Simulation summary

With RPA@r2SCAN, we obtain for Ir3Rh in I4/mmm an enthalpy of formation of 0.0 eV/atom.
Calculations on the platinum palladium selenide PtPd2Se6 in C2/m, monoclinic with r2SCAN+rVV10 yield an enthalpy of formation of -0.4 eV/atom.
Calculations on CGe in P-4m2, tetragonal with HSE06 (remark: doubtful: it includes the strain energy of another functional's geometry) yield an enthalpy of formation of 1.1 eV/atom.
Calculations on EuNiGa6 intermetallic in P4/mmm, tetragonal with PBEsol yield an enthalpy of formation of -0.5 eV/atom.
With r²SCAN, we obtain for K2TaI6 in Fm-3m an enthalpy of formation of -1.1 eV/atom.
With PBEsol, we obtain for delta-Al3Ni2 in P-3m1, trigonal an enthalpy of formation of -0.6 eV/atom. In the lab, Al3Ni2 (P-3m1) shows a formation enthalpy of -282.6 kJ/mol (δ).
With LDA, we obtain for Ta2TiCo9 intermetallic in R3m, rhombohedral an enthalpy of formation of -0.4 eV/atom.
With r2SCAN+D3(BJ), we obtain for the zirconium platinum selenide ZrPtSe4 in P2/m, monoclinic an enthalpy of formation of -0.9 eV/atom.
Calculations on Fe2Ga2Ir2TiZr in P-4m2, tetragonal with LDA (remark: doubtful: it includes the strain energy of another functional's geometry) yield an enthalpy of formation of -0.6 eV/atom.
With HSE06, we obtain for In5P2As3 in I-4m2 an enthalpy of formation of -0.3 eV/atom.
Calculations on the barium tungsten tin oxide Ba4WSnO8 in P4/mmm, tetragonal with SCAN yield an enthalpy of formation of -2.7 eV/atom.
With r2SCAN-L, we obtain for Ca2MgNi4Sn3 intermetallic in P-4m2, tetragonal (remark: doubtful: it includes the strain energy of another functional's geometry) an enthalpy of formation of -0.4 eV/atom.
Calculations on the magnesium lead selenide MgPb4Se5 in R-3m, rhombohedral with r²SCAN yield an enthalpy of formation of -0.8 eV/atom.
With LDA, we obtain for BaYAg4 intermetallic in F-43m, cubic (remark: doubtful: it includes the strain energy of another functional's geometry) an enthalpy of formation of -0.1 eV/atom.
With r²SCAN, we obtain for CoNiAl2 in P4/mmm an enthalpy of formation of -0.6 eV/atom.
With SevenNet-0+D3(BJ) (machine-learned potential), we obtain for the strontium lithium oxide SrLi2O2 in I4_1/amd, tetragonal an enthalpy of formation of -2.1 eV/atom.
With HSE06, we obtain for CaCoPtSi2 in I-4m2 (remark: doubtful) an enthalpy of formation of -0.8 eV/atom.
Calculations on AsIn2P in P3m1, trigonal with SCAN+rVV10 (remark: doubtful: it includes the strain energy of another functional's geometry) yield an enthalpy of formation of 0.0 eV/atom.
With LDA, we obtain for Ga2In2STe3 in P3m1, trigonal (remark: doubtful: it includes the strain energy of another functional's geometry) an enthalpy of formation of -0.3 eV/atom.
With r2SCAN-L, we obtain for Sr4RhAg3 intermetallic in R-3m, rhombohedral an enthalpy of formation of -0.2 eV/atom.
Calculations on Pt6Al intermetallic in R-3, rhombohedral with MS-PBEl (remark: doubtful: it includes the strain energy of another functional's geometry) yield an enthalpy of formation of -0.2 eV/atom.
Calculations on Ti4Fe intermetallic in I4/m, tetragonal with r²SCAN yield an enthalpy of formation of -0.1 eV/atom.
Calculations on Mg3La4Ag in P4/mmm with PBEsol yield an enthalpy of formation of -0.1 eV/atom.
Calculations on Ru4Rh3 intermetallic in I4/mmm, tetragonal with PET-OMat-S (machine-learned potential) yield an enthalpy of formation of 0.0 eV/atom.